First-principles data

LaZrSbO6 in P312 was studied in RPA@r²SCAN (remark: doubtful: it includes the strain energy of another functional's geometry), where its E_form equals -2.9 eV per atom.
Within AM05, FeMn5C2 in Pmn2_1 is found to have a DOS near E_F (about ±0.4 eV) of 1.178 states/eV per atom.
Within PBEsol, InPt2U in Fm-3m (remark: not the ground state; without LO-TO splitting) is found to have an ω_max(Γ) of 133 cm-1.
Within OFR2, AlPtZr in P-62m (remark: doubtful: it relaxed to a cell whose proportions differ from the given one's by over 8%) is found to have a calculated E_g of 0.0 eV.